First-principles data

Within HSE, Lu3O4Br [Cmcm] is found to have a calculated energy gap of 5.72 eV.
Nb3C2H [Immm] was studied in r2SCAN with the coupling to phonons, where its electronic heat capacity coefficient γel (r2SCAN functional) equals 4.85 mJ/(mol K²).
Fe3Ni [R-3m] was studied in G₀W₀@PBEsol, where its G0W0/PBEsol hot-electron lifetime at 2 eV equals 3.2 fs, its PBEsol+G₀W₀ inelastic mean free path (IMFP) of 2 eV electrons equals 1.1 nm, its PBEsol+G₀W₀ inelastic mean free path (IMFP) of 5 eV electrons equals 1.1 nm, its quasihole lifetime at 2 eV from one-shot GW on top of PBEsol equals 2.9 fs, its hole λ_inel (2 eV, G₀W₀ on PBEsol) equals 0.6 nm and its λ_maj/λ_min for 2 eV electrons (G0W0/PBEsol) equals 23.0.
Within r²SCAN, Au2SnGe [Pmmn] is found to have a net magnetic moment μ of 0.00 μB per atom.
SmPd5Zn2 [I4/mmm] was studied in r²SCAN (remark: 4f moments left out), where its net magnetic moment μ equals 0.00 μB per atom.
Within r2SCAN, Reuss's bound at 300 K, Hf3Ir4Al [P4/mmm] is found to have a Reuss bulk modulus KR at 300 K (r2SCAN) of 222.7 GPa.
Within r2SCAN+rVV10, (NH4)2K10LiZn6RhF28 [P1] is found to have a D_calc of 3.53 g/cm^3, an energy above the convex hull of competing phases of 42 meV/atom and a crystal binding energy relative to isolated atoms of 3.85 eV/atom.
Ag2PdO3 [R32] (temperature: 900, bands: hse06, carriers: electrons, doping: 19) was studied in perturbation theory (r2SCAN), where its high-frequency dielectric constant used as input to AMSET equals 12.8.
AgCuHgZnI6 [C2] was studied in r2SCAN+rVV10, where its formation energy per atom equals -0.39 eV/atom.
Within r2SCAN+rVV10, Co2AlGe2 [P-3m1] is found to have a smallest zone-centre mode Grüneisen parameter γi (ω > 50 cm⁻¹) of 1.27, a mode Grüneisen parameter γi for the highest zone-centre optical mode of 1.63, a dω/dP of the highest Raman-active mode of 3.64 cm⁻¹ per GPa, a dω/dP of the highest-frequency Γ-point mode of 3.57 cm⁻¹ per GPa, an ω_max(Γ) without LO-TO splitting of 376 cm^-1 and a bulk modulus B under hydrostatic conditions of 172 GPa.
Within r²SCAN, BeW6O12 [P1] is found to have a D_calc of 8.80 g/cm^3, an energy above the convex hull of competing phases of 39 meV/atom and a crystal binding energy relative to isolated atoms of 6.61 eV/atom.
Within r2SCAN with independent particles and HSE06's gap, at 589 nm, ordered KTe0.5Se0.5 [Pnma] is found to have an optical birefringence at λ = 589 nm (provided ħω is below the direct bandgap) of 1.296 and a n at 589 nm (for ħω < direct Eg) of 2.72.
Within G0W0 with spin-orbit coupling, AgNbO3 [R3c] is found to have a calculated energy gap of 3.41 eV. In experiments on AgNbO3 (phase not stated), the band gap is 2.86 eV.
The (11-20) surface of Cu3Mg2SbO6 [R-3c] was studied in r²SCAN, where its E_vac − E_VBM equals 4.97 eV.
Be4GeTe5 [P3m1] was studied in r2SCAN+rVV10, where its calculated energy gap equals 0.83 eV.
Within r2SCAN+rVV10, Ba2PbSbO6 [R-3] is found to have a ħω_p,a of 2.86 eV, an intraband plasma frequency for b-axis polarisation of 2.86 eV, a plasma frequency along the c axis of 2.87 eV and a highest Drude plasma frequency along any direction of 2.87 eV.